DFT results

According to LAK on r²SCAN geometries, an O atom (bonded to 1 In, 1 Ga and 2 Zn; 2.64 Å from the defect) at an O vacancy holding one H (charge -1; as H on metal; the missing O was bonded to 2 Ga and 2 Zn; nearest metals Zn at 1.3 Å, Zn at 1.6 Å, Ga at 2.3 Å, In at 2.8 Å and Ga at 3.2 Å) in amorphous InGaZnO₄ generated with a cooling rate of 3 K/ps (remark: such values missed their lab check; a learned potential made the glass; it may ionize in a larger cell; metals trap two of the electrons, and in HSE06 such forms are almost never as stable as charge +1) has a ¹⁷O quadrupolar coupling constant C_Q of -2.83 MHz.